DFT results

We ran r2SCAN+rVV10 with HSE06 band edges on cubic YSb(100)/rhombohedral RbNdS₂(10-14) (remark: this method failed a lab check: a barrier's change between two metals on one substrate; 4f levels left out) and found that its n-type barrier height is 0.37 eV and its p-type barrier height is 2.70 eV.
When P6/mmm YSi2(10-11) on 4H SiC(11-20) is calculated with r2SCAN+rVV10 with HSE06 band edges (remark: this method failed a lab check: a barrier's change between two metals on one substrate), the n-type barrier height is 1.50 eV and the p-type barrier height is 1.65 eV.
When rutile RuO₂(110)/hexagonal BN(0001) is calculated with r2SCAN+rVV10 with HSE06 band edges (remark: this method failed a lab check: a barrier's change between two metals on one substrate), the n-type barrier height is 4.64 eV and the p-type barrier height is 0.88 eV.
When β-Ga₂O₃(001) with a HfGa₃ overlayer is calculated with r2SCAN with HSE06 band edges (remark: this method failed its lab check), the n-type barrier height is -0.01 eV and the p-type barrier height is 4.20 eV.
We ran r2SCAN with HSE06 band edges on Si(001) with a Pd₅In₃ overlayer (remark: this method failed its lab check) and found that its n-type barrier height is 0.58 eV and its p-type barrier height is 0.54 eV.
When GaAs(001) with a Hf₅Si₃ overlayer is calculated with r2SCAN with HSE06 band edges (remark: this method failed its lab check), the n-type barrier height is 0.63 eV and the p-type barrier height is 0.60 eV.
We ran r2SCAN+rVV10 with HSE06 band edges on tetragonal MoO₂(101)/monoclinic B₄C(010) (remark: this method failed a lab check: a barrier's change between two metals on one substrate) and found that its n-type barrier height is 2.40 eV and its p-type barrier height is 1.38 eV.
When IrSi on CdSe(000-1) is calculated with r2SCAN with HSE06 band edges (remark: this method failed a lab check: a barrier's change between two contacts on one III–V crystal; this method failed a lab check: a barrier's change between two nitrides or other such compounds on Si or Ge), the n-type barrier height is 0.30 eV and the p-type barrier height is 1.12 eV.
When In in place of Si at the interface of C54-TiSi2(010) on Si(001) (1.35×10¹⁴ per cm²) is calculated with DFT-HSE06 (remark: an idealized interface; the same calculation in r2SCAN failed its lab check), the Schottky barrier height for electrons is 0.41 eV and the p-type SBH is 0.74 eV.
When hexagonal Re(0001)/tetragonal Ba₂OTe(001) is calculated with r2SCAN+rVV10 with HSE06 band edges (remark: this method failed a lab check: a barrier's change between two metals on one substrate), the n-type barrier height is 0.02 eV and the p-type barrier height is 2.40 eV.
We ran r2SCAN+rVV10 with HSE06 band edges on tetragonal NbP(001)/orthorhombic LaOS(111) (remark: this method failed a lab check: a barrier's change between two metals on one substrate) and found that its n-type barrier height is 1.35 eV and its p-type barrier height is 1.16 eV.
We ran r2SCAN+rVV10 with HSE06 band edges on the HfSiO₄(100) (zircon type)–Pb(111) interface and found that its n-type barrier height is 2.22 eV.
When HfSi on Si(001), with segregated B is calculated with r2SCAN with HSE06 band edges (remark: this method failed its lab check), the n-type barrier height is 0.58 eV and the p-type barrier height is 0.54 eV.
When rhombohedral SrSn₂As₂(0001)/hexagonal SrIn₂P₂(0001) is calculated with r2SCAN+rVV10 with HSE06 band edges (remark: this method failed a lab check: a barrier's change between two metals on one substrate), the n-type barrier height is 1.17 eV and the p-type barrier height is -0.17 eV.
We ran r2SCAN with HSE06 band edges on Cd₂SeTe(001) with a Ru overlayer (remark: this method failed a lab check: a barrier's change between two contacts on one III–V crystal; this method failed a lab check: a barrier's change between two nitrides or other such compounds on Si or Ge) and found that its n-type barrier height is 0.23 eV and its p-type barrier height is 0.86 eV.
When AlGaSb₂(001) with an YPb₃ overlayer is calculated with r2SCAN with HSE06 band edges (remark: this method failed its lab check), the n-type barrier height is 0.06 eV and the p-type barrier height is 0.79 eV.
When β-Ga₂O₃(100) with a Mo₂B overlayer is calculated with r2SCAN with HSE06 band edges (remark: this method failed its lab check), the n-type barrier height is 0.34 eV and the p-type barrier height is 3.84 eV.
When substitutional In on the Si site at the Y₃Si₅(0001)/Si(111) interface (2D concentration of 1.3×10¹⁴ atoms per cm²) is calculated with DFT-r2SCAN (remark: a nearly equal site gives another shift; an idealized interface; this method failed its lab check), the Schottky barrier height for electrons is 0.30 eV and the p-type SBH is 0.48 eV.
We ran r2SCAN+rVV10 with HSE06 band edges on cubic YB₁₂(110)/pyrochlore Lu₂Sn₂O₇(110) (remark: this method failed a lab check: a barrier's change between two metals on one substrate) and found that its n-type barrier height is 1.22 eV and its p-type barrier height is 3.23 eV.
When hexagonal Ho(0001)/orthorhombic HfGeTe₄(010) is calculated with r2SCAN+rVV10 with HSE06 band edges (remark: this method failed a lab check: a barrier's change between two metals on one substrate; 4f levels left out), the n-type barrier height is 0.19 eV and the p-type barrier height is 0.47 eV.
When Fm-3m Co(100) on P42/nmc HfO2(001) is calculated with r2SCAN+rVV10 with HSE06 band edges (remark: this method failed a lab check: a barrier's change between two metals on one substrate), the n-type barrier height is 1.83 eV and the p-type barrier height is 4.47 eV.
We ran r2SCAN+rVV10 with HSE06 band edges on hexagonal NbN(10-10)/tetragonal PbTiO₃(100) (remark: this method failed a lab check: a barrier's change between two metals on one substrate) and found that its n-type barrier height is 0.39 eV and its p-type barrier height is 2.46 eV.
We ran r2SCAN with HSE06 band edges on 6H-SiC(000-1) with a NbN overlayer (remark: this method failed its lab check) and found that its n-type barrier height is 1.01 eV and its p-type barrier height is 1.90 eV.
When 6H-SiC(0001) with a TiZn₂ overlayer is calculated with r2SCAN with HSE06 band edges (remark: this method failed its lab check), the n-type barrier height is 0.65 eV and the p-type barrier height is 2.26 eV.
We ran r2SCAN with HSE06 band edges on c-BN(001) with a ScSe overlayer (remark: this method failed its lab check) and found that its n-type barrier height is 3.51 eV and its p-type barrier height is 2.27 eV.
When bcc Nb(110)/orthorhombic BaSiN₂(010) is calculated with r2SCAN+rVV10 with HSE06 band edges (remark: this method failed a lab check: a barrier's change between two metals on one substrate), the n-type barrier height is 3.70 eV and the p-type barrier height is 0.44 eV.
Experiment gives Ni on GaN a Schottky barrier for electrons of 0.84 eV ((0001) face, laterally homogeneous, image-force corrected, I/V). When Ni(111) on GaN(10−10) (wurtzite structure) is calculated with r2SCAN+rVV10 with HSE06 band edges, the n-type barrier height is 1.55 eV.
When tetragonal HfH₂(112)/rock-salt SrPo(100) is calculated with r2SCAN+rVV10 with HSE06 band edges (remark: this method failed a lab check: a barrier's change between two metals on one substrate), the n-type barrier height is 0.21 eV and the p-type barrier height is 1.28 eV.
When cubic RuAl(100)/monoclinic B₄C(010) is calculated with r2SCAN+rVV10 with HSE06 band edges (remark: this method failed a lab check: a barrier's change between two metals on one substrate), the n-type barrier height is 2.36 eV and the p-type barrier height is 1.42 eV.
When InAlP₂(001) with a PdAs₂ overlayer is calculated with r2SCAN with HSE06 band edges (remark: this method failed its lab check), the n-type barrier height is 1.33 eV and the p-type barrier height is 0.90 eV.
When hexagonal WN(10-10)/tetragonal SnF₄(001) is calculated with r2SCAN+rVV10 with HSE06 band edges (remark: this method failed a lab check: a barrier's change between two metals on one substrate), the n-type barrier height is 0.08 eV and the p-type barrier height is 5.47 eV.
When VSn2 on ZnO(10-10) is calculated with r2SCAN with HSE06 band edges (remark: this method failed its lab check), the n-type barrier height is 0.07 eV and the p-type barrier height is 2.43 eV.